DFT results

## Zn6S3SeTe2 in P1, Cl(S) (site 1 of 3), 1 in 6
HLE17 results
theoretical widest gap near the Fermi level: 1.611 eV
theoretical gap between filled and empty levels: 0.000 eV